tetragonal TiTcO₄ (I4₁md) was studied in r2SCAN, where its net magnetization equals 0.00 μ_B/atom.
triclinic Mn₂Sn₂O₅ (P1̄) was studied in r²SCAN+U+rVV10 (remark: the magnetic order is undecided), where its net magnetization equals 0.00 μ_B/atom.